hybrid DFT (HSE06) run on trigonal Pt7Ni2 in P-31m, external pressure of 5 GPa finished: computed bandgap energy = 0.00 eV
PBEsol+SOC run on tetragonal Zr5Co in P4/mmm, fixed Ti5Co cell finished: D(E) averaged from about 0.2 eV below to about 0.2 eV above E_F = 0.896 states/eV per atom
hybrid DFT (HSE06) run on rhombohedral NaNbSe3 in R-3 finished: volume per atom = 26.3 Å3/atom
MACE-MPA-0 (machine-learned potential) run on rhombohedral Pb4HgS3Se2 in R3m finished: volume per atom = 27.2 Å3/atom
GW (G0W0@HSE06) run on triclinic ZnHgC4N4Se3S in P1 finished: computed E_g^dir = 4.930 eV
hybrid DFT (HSE06) run on trigonal MgCdZnO3 in P-3m1 finished: computed E_g^dir = 2.685 eV
hybrid DFT (HSE06) run on cubic Ni4SnSiO8 in F-43m, external pressure of 2 GPa finished: unit-cell parameter a = 8.279 Å, calculated density = 5.964 g/cm3, mean nearest-neighbor separation = 1.857 Å, shortest Ni–X distance (X in the first shell) = 2.001 Å, distance from nickel to the furthest atom in its first coordination sphere = 2.137 Å, volume strain ε_V = -1.005 %
DFT (r2SCAN) run on Pt3SiGe4 in R3m finished: calculated density = 9.640 g/cm3, mean nearest-neighbor separation = 2.465 Å, unit-cell parameter a = 4.107 Å, cell parameter along the c axis = 31.97 Å, mean distance between the platinum site and the 4 closest atoms = 2.520 Å
WC run on hexagonal BeZn2STe2 in P6_3mc finished: computed E_g^dir = 0.459 eV
DFT (r2SCAN) run on orthorhombic Ta2NbWRu2 in Cmmm, +3% [001] uniaxial strain, lateral dimensions fixed finished: softest optical mode frequency at q = 0 (negative if unstable) = 94.45 1/cm
AM05 run on orthorhombic TiAlMoNi in Cmm2 finished: volume per atom = 13.8 Å3/atom
r²SCAN+SOC run on tetragonal Co3Cu in I4/mmm finished: magnetic moment per atom = 1.43 μ_B/atom